The band of the bend of CH bonded to two C and Ru (mixed with the C-C stretch of CH bonded to two C and Ru; the 2nd highest in wavenumber of 4 such; 2 modes per cell) at the reacting site before the step O-H* + O-Ru(C5H5)* → (O)2Ru* + CpH (earlier: RuCp2 binds at O-H and loses Cp as CpH) on a-SiO$_{2}$ with 4.1 surface OH sites per nm² (supercell cross-section 1.5 nm²) was studied in r²SCAN+rVV10 (remark: not checked against measurements; one small patch, and a learned potential made the glass), where its absolute IR intensity A per cell (E-field perpendicular to the surface) equals 4.8 km/mol.